Computed values

transition-state theory on rev-vdW-DF2//r²SCAN+rVV10 predicts that the reaction SiH2Cl2(g) → SiHCl2* + H* (dissociative adsorption) at the two atoms of one dimer (bare Si and bare Si) on adsorbate-free Si0.75Ge0.25(001)-(2×1) (2.41 nm² simulation cell) (remark: r2SCAN+rVV10 missed its lab check on barriers; one random arrangement of the alloy) has a base-10 logarithm of the rate constant (s⁻¹) at 800 °C, with the adsorbed state as the initial state of 10.2 and a base-10 logarithm of the rate constant (s⁻¹) at 1000 °C, with the adsorbed state as the initial state of 10.4.
transition-state theory on rev-vdW-DF2//r²SCAN+rVV10 predicts that the reaction Cl* + H* → HCl (ligand's removal by adsorbed hydrogen; following HCl → Cl* + H*) on unpassivated Rh(111) surface (0.99 nm² simulation cell) (remark: not checked against measurements; its electronic state is in doubt; r2SCAN+rVV10's magnetism here may be an artefact; the products lie above the transition state) has a log10 of the rate constant in s⁻¹ at 100 °C of -6.0, a log10 of the rate constant in s⁻¹ at 200 °C of -1.6, a log10 of the rate constant in s⁻¹ at 300 °C of 1.3 and a log10 of the rate constant in s⁻¹ at 400 °C of 3.3.
transition-state theory on rev-vdW-DF2//r²SCAN+rVV10 gives the reaction Ge2H6(g) → Ge2H5* + H* (dissociative adsorption; Ge2H5 goes to the Ge atom and H to the Si atom) at the two atoms of one dimer (bare Si and bare Ge) on unpassivated, adsorbate-free Si(001) surface, 2×1 (2.36 nm² simulation cell) (remark: r2SCAN+rVV10 missed its lab check on barriers; a barrierless path may exist) a base-10 logarithm of the rate constant (s⁻¹) at 800 °C, with the adsorbed state as the initial state of 10.4 and a base-10 logarithm of the rate constant (s⁻¹) at 1000 °C, with the adsorbed state as the initial state of 10.7.
transition-state theory on r²SCAN+rVV10 predicts that the reaction Ru(dmbd)(CO)3 → C9H9O3Ru* + H* (dissociative adsorption; dmbd = 2,3-dimethylbutadiene) on unpassivated Ru(0001) surface (1.01 nm² simulation cell) (remark: this method missed its lab check on barriers; a lower path may exist) has a base-10 logarithm of the rate constant (s⁻¹) at 100 °C, with the adsorbed state as the initial state of -2.4, a base-10 logarithm of the rate constant (s⁻¹) at 200 °C, with the adsorbed state as the initial state of 0.8, a base-10 logarithm of the rate constant (s⁻¹) at 300 °C, with the adsorbed state as the initial state of 3.0 and a base-10 logarithm of the rate constant (s⁻¹) at 400 °C, with the adsorbed state as the initial state of 4.5.
transition-state theory on rev-vdW-DF2//r²SCAN+rVV10 predicts that the reaction Et* + H* → C2H6 (ligand's removal by adsorbed hydrogen; following C2H6 → Et* + H*) on bare Mo(110) (1.12 nm² cell) (remark: not checked against measurements) has a log10 of the rate constant in s⁻¹ at 100 °C of -5.2, a log10 of the rate constant in s⁻¹ at 200 °C of -1.1, a log10 of the rate constant in s⁻¹ at 300 °C of 1.6 and a log10 of the rate constant in s⁻¹ at 400 °C of 3.5.
transition-state theory on RPBE//r²SCAN+rVV10 predicts that the reaction O-H* + (O)2AlCl* → (O)3Al* + HCl (later ligand exchange; following O-H* + AlCl3 → O-AlCl2* + HCl and then O-H* + O-AlCl2* → (O)2AlCl* + HCl; the grafted Al is bonded to two O and one OH of the surface) on amorphous SiO2 with 4.1 OH per nm² (1.45 nm² cell) (remark: r2SCAN+rVV10 missed its lab check on barriers; one patch of a glass that a learned potential made; the products lie above the transition state) has a log10 of the rate constant in s⁻¹ at 100 °C of 1.1, a log10 of the rate constant in s⁻¹ at 200 °C of 3.6, a log10 of the rate constant in s⁻¹ at 300 °C of 5.3 and a log10 of the rate constant in s⁻¹ at 400 °C of 6.4.
transition-state theory on rev-vdW-DF2//r²SCAN+rVV10 gives the reaction O-AlCl2* + H2O → O-AlCl(OH)* + HCl (co-reactant's ligand exchange; following O-H* + AlCl3 → O-AlCl2* + HCl; the grafted Al is bonded to one O and one OH of the surface) on amorphous InGaZnO4 with 6.9 OH groups per square nanometer (1.16 nm² simulation cell) (remark: r2SCAN+rVV10 missed its lab check on barriers; a higher saddle may lie on the way; one patch of a glass that a learned potential made; the barrier may be largely the molecule's release from another site; the products lie above the transition state) a base-10 logarithm of the rate constant (s⁻¹) at 300 °C, with the adsorbed state as the initial state of 5.6 and a base-10 logarithm of the rate constant (s⁻¹) at 400 °C, with the adsorbed state as the initial state of 6.6.
transition-state theory on rev-vdW-DF2//r²SCAN+rVV10 gives the reaction HfCl4 → HfCl3* + Cl* (dissociative adsorption) on pristine GaN(10-10) surface (0.99 nm² simulation cell) (remark: r2SCAN+rVV10 missed its lab check on barriers) a base-10 logarithm of the rate constant (s⁻¹) at 100 °C, with the adsorbed state as the initial state of 9.2, a base-10 logarithm of the rate constant (s⁻¹) at 200 °C, with the adsorbed state as the initial state of 10.0, a base-10 logarithm of the rate constant (s⁻¹) at 300 °C, with the adsorbed state as the initial state of 10.6 and a base-10 logarithm of the rate constant (s⁻¹) at 400 °C, with the adsorbed state as the initial state of 10.9.
transition-state theory on HSE06-D3(BJ)//r²SCAN+rVV10 gives the reaction AsH3(g) → AsH2* + H* (dissociative adsorption) at the two atoms of one dimer (bare Si and bare Si) on otherwise Cl-passivated Si(001)-2×1 surface (2.36 nm² simulation cell) (remark: r2SCAN+rVV10 missed its lab check on barriers) a base-10 logarithm of the rate constant (s⁻¹) at 400 °C, with the adsorbed state as the initial state of 8.8, a base-10 logarithm of the rate constant (s⁻¹) at 600 °C, with the adsorbed state as the initial state of 9.7, a base-10 logarithm of the rate constant (s⁻¹) at 800 °C, with the adsorbed state as the initial state of 10.2 and a base-10 logarithm of the rate constant (s⁻¹) at 1000 °C, with the adsorbed state as the initial state of 10.6.
transition-state theory on RPBE//r²SCAN+rVV10 predicts that the etch step *TiF + *F → TiF2(g) (the Ti is an adatom, and takes F from the terrace) on Ti(0001) with 7.6×10¹⁴ cm⁻² F adsorbed on the terrace (in-plane supercell area: 1.19 nm2) (remark: not checked against measurements; its electronic state is in doubt; r2SCAN+rVV10's magnetism here may be an artefact; the initial surface has a lower form; the products lie above the transition state) has a log10 of the rate constant for crossing the barrier (in s⁻¹) at 25 °C of 6.4, a log10 of the rate constant for crossing the barrier (in s⁻¹) at 250 °C of 9.3 and a log10 of the rate constant for crossing the barrier (in s⁻¹) at 600 °C of 10.9.
transition-state theory on r²SCAN+rVV10 predicts that the reaction SiH3* + H* → SiH2* + H2(g) (elimination from an adsorbed fragment; the group's H leaves with the other site's H, and its Si atom bonds to that site) at an atom of a step's edge and the lower terrace's nearest (C-SiH3 and Si-H) on otherwise H-covered 4H-SiC(0001) with bilayer steps (2.62 nm² cell) (remark: not checked against measurements; a lower path may exist) has a log10 k (s⁻¹) for barrier crossing from the initial state of the path, 1100 °C of 2.6, a log10 k (s⁻¹) for barrier crossing from the initial state of the path, 1350 °C of 4.2 and a log10 k (s⁻¹) for barrier crossing from the initial state of the path, 1600 °C of 5.4.
transition-state theory on ωB97M-V//r²SCAN+rVV10 gives the reaction H* + H* → H2(g) (recombinative desorption) at two top atoms that surface each other across a trough (Al-H and N-H) on otherwise clean AlN(10-10) surface (1.23 nm² simulation cell) (remark: r2SCAN+rVV10 missed its lab check on barriers; the products lie above the transition state) a log10 of the rate constant in s⁻¹ at 1100 °C of 8.5, a log10 of the rate constant in s⁻¹ at 1350 °C of 9.2 and a log10 of the rate constant in s⁻¹ at 1600 °C of 9.7.
transition-state theory on r²SCAN+rVV10 predicts that the etch step Br2(g) → Br (on 1 Hf) + Br (on 2 Hf and 1 O) (Br2 breaking its Br-Br bond) on uncovered amorphous HfO2 surface (in-plane supercell area: 1.19 nm2) (remark: not checked against measurements; a lower path may exist; one patch of a glass that a learned potential made) has a log₁₀ k at 25 °C (k in s⁻¹, from the initial state) of 9.8, a log₁₀ k at 250 °C (k in s⁻¹, from the initial state) of 11.0 and a log₁₀ k at 600 °C (k in s⁻¹, from the initial state) of 11.6.
transition-state theory on RPBE//r²SCAN+rVV10 gives the etch step *PtF + *F → PtF2(g) (the Pt is an adatom, and takes F from the terrace) on Pt(111) with 0.9×10¹⁴ cm⁻² F adsorbed on the terrace (in-plane supercell area: 1.07 nm2) (remark: not checked against measurements; its electronic state is in doubt; the products lie above the transition state) a log10 of the rate constant for crossing the barrier (in s⁻¹) at 25 °C of 9.1, a log10 of the rate constant for crossing the barrier (in s⁻¹) at 250 °C of 10.4 and a log10 of the rate constant for crossing the barrier (in s⁻¹) at 600 °C of 11.1.
transition-state theory on RPBE//r²SCAN+rVV10 predicts that the reaction O-H* + O-Zr(NMe2)3* → (O)2Zr(NMe2)2* + HNMe2 (later ligand exchange; following O-H* + Zr(NMe2)4 → O-Zr(NMe2)3* + HNMe2; the grafted Zr is bonded to two O of the surface) on hydroxylated monoclinic ZrO2(-111), with 4.5 bridging OH per nm² (1.33 nm² cell) (remark: r2SCAN+rVV10 missed its lab check on barriers; the products lie above the transition state) has a log10 of the rate constant in s⁻¹ at 100 °C of 3.4, a log10 of the rate constant in s⁻¹ at 200 °C of 5.5, a log10 of the rate constant in s⁻¹ at 300 °C of 6.9 and a log10 of the rate constant in s⁻¹ at 400 °C of 7.8.
transition-state theory on rev-vdW-DF2//r²SCAN+rVV10 predicts that the reaction O-Sn(NMe2)3* + H2O → O-Sn(NMe2)2(OH)* + HNMe2 (co-reactant's ligand exchange; following O-H* + Sn(NMe2)4 → O-Sn(NMe2)3* + HNMe2; the grafted Sn is bonded to one O and one OH of the surface) on rutile SnO2(110), hydroxylated with 4.7 terminal OH/nm² and 4.7 bridging OH/nm² (1.29 nm² simulation cell) (remark: r2SCAN+rVV10 missed its lab check on barriers; a barrierless path may exist; a lower path may exist; sensitive to the slab's thickness) has a base-10 logarithm of the rate constant (s⁻¹) at 300 °C, with the adsorbed state as the initial state of 5.7 and a base-10 logarithm of the rate constant (s⁻¹) at 400 °C, with the adsorbed state as the initial state of 6.8.
transition-state theory on r²SCAN+rVV10 gives the ligand transfer F* + Hacac → acac* + HF, which hands acac to a top Al atom (originally bonded to 2 O and 2 F) on α-Al2O3(0001) slab with a fluorinated surface holding 10.2 F per nm² (in-plane supercell area: 1.37 nm2) (remark: this method missed its lab check on barriers; the starting site has a lower form) a base-10 logarithm of the forward rate constant in s⁻¹ at 150 °C, with the adsorbed state as the initial state of 4.9, a base-10 logarithm of the forward rate constant in s⁻¹ at 250 °C, with the adsorbed state as the initial state of 6.3 and a base-10 logarithm of the forward rate constant in s⁻¹ at 350 °C, with the adsorbed state as the initial state of 7.3.
transition-state theory on RPBE//r²SCAN+rVV10 gives the reaction Zn (adatom) + Ga (top layer) → Zn (top layer) + Ga (adatom) (an adatom's exchange into the top layer) on clean GaN(11-20) (1.14 nm² cell) (remark: not checked against measurements) a log10 of the rate constant in s⁻¹ at 700 °C of 4.3, a log10 of the rate constant in s⁻¹ at 900 °C of 5.8 and a log10 of the rate constant in s⁻¹ at 1100 °C of 6.9.
transition-state theory on rev-vdW-DF2//r²SCAN+rVV10 predicts that the etch step *WF3 + *F → WF4(g) (the W is an adatom, and takes F from the terrace) on W(110) with 8.0×10¹⁴ cm⁻² F adsorbed on the terrace (in-plane supercell area: 1.13 nm2) (remark: not checked against measurements; a higher saddle may lie on the way; the products lie above the transition state) has a log10 of the rate constant for crossing the barrier (in s⁻¹) at 25 °C of -2.6, a log10 of the rate constant for crossing the barrier (in s⁻¹) at 250 °C of 4.0 and a log10 of the rate constant for crossing the barrier (in s⁻¹) at 600 °C of 7.5.
transition-state theory on r²SCAN+rVV10 predicts that the etch step NF3(g) → F (on 3 W) + NF2 (on 1 W) (NF3 breaking its N-F bond) on bare WC(0001), ending in W (in-plane supercell area: 0.88 nm2) (remark: not checked against measurements) has a base-10 logarithm of the forward rate constant in s⁻¹ at 25 °C, with the adsorbed state as the initial state of 11.2 and a base-10 logarithm of the forward rate constant in s⁻¹ at 250 °C, with the adsorbed state as the initial state of 12.0.
transition-state theory on r²SCAN+rVV10 gives the reaction GeH2* → Ge* + H2(g) (elimination from an adsorbed fragment; the group's H leaves with one of its own H atoms) bridging neighbouring atoms of two dimers in one row (Ge and Ge) on (001)-(2×1) surface of Ge, clean away from the reaction site (2.56 nm² simulation cell) (remark: not checked against measurements; a higher saddle may lie on the way; other bonds change too; the surface rearranged as it relaxed) a log10 of the rate constant in s⁻¹ at 300 °C of 1.8, a log10 of the rate constant in s⁻¹ at 400 °C of 3.5 and a log10 of the rate constant in s⁻¹ at 500 °C of 4.8.
transition-state theory on HSE06-D3(BJ)//r²SCAN+rVV10 gives the reaction Cl* + H* → HCl(g) (recombinative desorption) at neighbouring atoms of two dimers in one row (Ge-Cl and Ge-H) on otherwise clean Ge(001)-2×1 in which the first atom's dimer partner is one C atom (2.56 nm² simulation cell) (remark: r2SCAN+rVV10 missed its lab check on barriers) a log10 of the rate constant in s⁻¹ at 300 °C of -0.9, a log10 of the rate constant in s⁻¹ at 400 °C of 1.2 and a log10 of the rate constant in s⁻¹ at 500 °C of 2.7.
transition-state theory on RPBE//r²SCAN+rVV10 gives the reaction ZnEt* → Zn* + Et* (further dissociation; following ZnEt2 → ZnEt* + Et*; the grafted Zn is bonded to three Ir of the surface) on unpassivated Ir(111) surface (1.02 nm² simulation cell) (remark: not checked against measurements) a log10 of the rate constant in s⁻¹ at 100 °C of 0.9, a log10 of the rate constant in s⁻¹ at 200 °C of 3.1, a log10 of the rate constant in s⁻¹ at 300 °C of 4.5 and a log10 of the rate constant in s⁻¹ at 400 °C of 5.5.
transition-state theory on r²SCAN+rVV10 predicts that the reaction PH3(g) → PH2* + H* (dissociative adsorption) at the two atoms of one dimer (bare Si and bare Si) on clean Si(001)-2×1, with one Sn atom in the nearest like top site that isn't bonded to the site (2.36 nm² cell) (remark: this method missed its lab check on barriers; the adsorbed state is at another site) has a base-10 logarithm of the rate constant (s⁻¹) at 400 °C, with the adsorbed state as the initial state of 6.4, a base-10 logarithm of the rate constant (s⁻¹) at 600 °C, with the adsorbed state as the initial state of 7.8, a base-10 logarithm of the rate constant (s⁻¹) at 800 °C, with the adsorbed state as the initial state of 8.7 and a base-10 logarithm of the rate constant (s⁻¹) at 1000 °C, with the adsorbed state as the initial state of 9.3.
transition-state theory on RPBE//r²SCAN+rVV10 gives the etch step (*N)3SiF + HF(g) + H2O(g) → (*N)2SiF2 + *NH + H2O(g) (HF breaking the Si-N back bond, with H2O as the proton's relay) on amorphous Si3N4 surface terminated with 4.3 NH2 and 4.3 NH per nm² (Si site with initial bond lengths Si-F 1.61 Å and Si-N 1.74, 1.74, 1.75 Å, breaking the 1.74 Å bond, 1.16 nm² cell) (remark: r2SCAN+rVV10 missed its lab check on barriers; a lower path may exist; its edge-sharing tetrahedra may be unusually reactive; one patch of a glass that a learned potential made; one site of one small amorphous model; the surface is metastable, as it has a lower form) a log10 of the forward rate constant (s⁻¹) at 25 °C, starting from the adsorbed reactant of -20.5, a log10 of the forward rate constant (s⁻¹) at 250 °C, starting from the adsorbed reactant of -6.2 and a log10 of the forward rate constant (s⁻¹) at 600 °C, starting from the adsorbed reactant of 1.4.
transition-state theory on RPBE//r²SCAN+rVV10 predicts that the reaction Cl* + H* → HCl(g) (recombinative desorption) at neighbouring atoms of two dimers in one row (Si-Cl and Si-H) on otherwise clean Si0.25Ge0.75 (001) surface with its 2×1 reconstruction (2.51 nm² simulation cell) (remark: r2SCAN+rVV10 missed its lab check on barriers; one random arrangement of the alloy; the products lie above the transition state; the saddle may be that of another motion) has a log10 of the rate constant in s⁻¹ at 300 °C of -4.3, a log10 of the rate constant in s⁻¹ at 400 °C of -1.5 and a log10 of the rate constant in s⁻¹ at 500 °C of 0.6.
transition-state theory on rev-vdW-DF2//r²SCAN+rVV10 predicts that the reaction CH3* + H* → CH4(g) (recombinative desorption) at two neighbouring top atoms (Ga-CH3 and Ga-H) on otherwise H-covered GaN(0001), with one Si atom in the nearest like top site that isn't bonded to the site (H on three top atoms in four, 1.05 nm² cell) (remark: r2SCAN+rVV10 missed its lab check on barriers) has a log10 of the rate constant in s⁻¹ at 700 °C of 0.7, a log10 of the rate constant in s⁻¹ at 900 °C of 2.9 and a log10 of the rate constant in s⁻¹ at 1100 °C of 4.4.